{"compound": "bare W(110) surface", "system": "reaction HfCl4 → HfCl3* + Cl* at a full inhibitor layer of imidazole (bound by imidazole → C3H3N2* + ½ H2; 6.1 per nm²), supercell area of 1.48 nm²", "method": "optB88-vdW//r2SCAN+rVV10", "remark": "not checked against measurements; the inhibitors move aside, over an unknown barrier", "ΔETS (vs. separated reactants) [eV]": 0.63, "activation barrier from the adsorbed state [eV]": 1.76, "TS energy on the inhibited surface relative to that on the uninhibited surface, each at its best site [eV]": 3.08, "energy of the adsorbed products relative to the separated reactants [eV]": 0.59}
{"compound": "bare Ru(0001)", "system": "reaction Ru(tmm)(CO)3 → Ru(tmm)(CO)2* + CO* (Ru(tmm)(CO)3 = tricarbonyl(trimethylenemethane)ruthenium) at a full inhibitor layer of CF3C2H4SH (bound by CF3C2H4SH → C3H4SF3* + ½ H2; 5.7 per nm²), 1.57 nm² cell", "method": "optB88-vdW//r2SCAN+rVV10", "remark": "not checked against measurements; from a constrained structure, not a true saddle; the inhibitors move aside, over an unknown barrier", "ΔETS (vs. separated reactants) [eV]": 5.80, "activation barrier from the adsorbed state [eV]": 6.19, "TS energy on the inhibited surface relative to that on the uninhibited surface, each at its best site [eV]": 8.95}
{"compound": "bare Cu(111)", "system": "reaction [C4H11O3Si]* + Ru(tmm)(CO)3 → [C4H11O3Si]Ru(tmm)(CO)2* + CO (Ru(tmm)(CO)3 = tricarbonyl(trimethylenemethane)ruthenium) at a full inhibitor layer of butyltrihydroxysilane (bound by Si(nBu)(OH)3 → SiC4H11O3* + ½ H2; 5.4 per nm²), 1.48 nm² cell", "method": "r2SCAN+rVV10", "remark": "not checked against measurements; from a constrained structure, not a true saddle; the reference layer relaxed to a lower form", "ΔETS (vs. separated reactants) [eV]": 6.06, "activation barrier from the adsorbed state [eV]": 6.43}
{"compound": "clean (100) surface of TiN", "system": "reaction Ru(tmm)(CO)3 → Ru(tmm)(CO)2* + CO* (Ru(tmm)(CO)3 = tricarbonyl(trimethylenemethane)ruthenium) at a full inhibitor layer of CF3C2H4SH (bound by CF3C2H4SH → C3H4SF3* + ½ H2; 5.6 per nm²), less one molecule per cell,, supercell area of 1.78 nm²", "method": "rev-vdW-DF2//r2SCAN+rVV10", "remark": "not checked against measurements; a structure isn't fully relaxed; from a constrained structure, not a true saddle", "ΔETS (vs. separated reactants) [eV]": 2.90, "TS energy on the inhibited surface relative to that on the uninhibited surface, each at its best site [eV]": 3.19}
{"compound": "aminated monoclinic HfO2(001), with 3.8 bridging NH2 and 3.8 bridging OH per nm²", "system": "reaction O-H* + MoCl5 → O-MoCl4* + HCl, 1.06 nm² cell", "method": "r2SCAN+rVV10", "remark": "this method missed its lab check on barriers; the slab has a lower form", "ΔETS (vs. separated reactants) [eV]": -1.35, "highest barrier measured from an on-path minimum [eV]": 1.03}
{"compound": "OH-terminated amorphous SiO2 (4.1 OH nm⁻²)", "system": "reaction O-H* + Mn(iPr-amd)2 → O-Mn(iPr-amd)* + HiPr-amd (Mn(iPr-amd)2 = bis(N,N'-diisopropylacetamidinato)manganese) at a full inhibitor layer of (dimethylamino)trimethylsilane (bound by SiMe3(NMe2) + H* → SiC3H9* + C2H7N; 2.8 per nm²), less one molecule per cell,, supercell area of 1.45 nm²", "method": "ωB97M-V//r2SCAN+rVV10", "remark": "not checked against measurements; one patch of a glass that a learned potential made; the slab has a lower form", "ΔETS (vs. separated reactants) [eV]": -0.55, "energy of the adsorbed products relative to the separated reactants [eV]": -1.41, "ΔEr for non-interacting reactants going to non-interacting products [eV]": -0.37}